Calculations on the (331) facet of vacancy-ordered double perovskite rubidium hexabromotitanate(IV) (outermost layer 2 Br (out of RbBr$_3$), subsurface RbBr (out of RbBr$_3$) and Ti) with r²SCAN+rVV10 yield a tensile surface stress averaged over directions of 0.0 N/m.

Calculations on rhombohedral LaCuO$_3$(10-14) surface (outermost layer O, subsurface LaCuO) with r²SCAN yield a tensile surface stress averaged over directions of 1.6 N/m.

Calculations on Li(O$_2$)$_4$(010) surface in P2/m (outermost layer half a layer of O, subsurface 2 O and LiO$_2$) with r²SCAN+rVV10 yield a tensile surface stress averaged over directions of 0.0 N/m.

Calculations on the (001) surface of Ti2MoSn in P4/mmm (ending in half a plane of Sn over Ti) with r²SCAN yield a tensile surface stress averaged over directions of 3.9 N/m.

Calculations on Sc$_5$SiO$_5$(110) surface in C2/m (outermost layer half a layer of Sc, subsurface O) with r²SCAN yield a tensile surface stress averaged over directions of -0.4 N/m.

With r²SCAN, we obtain for Nd$_3$Pt$_7$Sb$_4$(100) surface in C2/m (outermost layer NdPtSb, subsurface Sb) a tensile surface stress averaged over directions of 1.8 N/m.

Calculations on In$_3$SeS$_3$(100) surface in I-43m (outermost layer S, subsurface In$_3$SeS$_2$) with r²SCAN yield a tensile surface stress averaged over directions of 0.2 N/m.

Calculations on Nb$_4$SiTe$_4$(110) surface in Pbam (outermost layer Te, subsurface Te, Te, Te, Te and 2 Nb) with r²SCAN+rVV10 yield a tensile surface stress averaged over directions of 0.0 N/m.

With r²SCAN, we obtain for HgCd$_5$O$_6$(10-1) surface in C2/m (outermost layer HgCd$_5$O$_6$, subsurface HgCd$_5$O$_6$) a tensile surface stress averaged over directions of 2.6 N/m.

With r²SCAN, we obtain for Ti$_4$GeSi$_7$(011) surface in I2$_1$2$_1$2$_1$ (outermost layer half a layer of TiGeSi, subsurface TiSi$_2$) a tensile surface stress averaged over directions of 1.4 N/m.

Calculations on ScRh$_2$Ge(001) surface in I4/mmm (outermost layer half a layer of ScGe, subsurface 2 Rh) with r²SCAN yield a tensile surface stress averaged over directions of 1.1 N/m.

Calculations on YPtSi(100) surface in Pnma (outermost layer half a layer of Y, subsurface Si, Pt, Pt, Si and 2 Y) with r²SCAN yield a tensile surface stress averaged over directions of 1.4 N/m.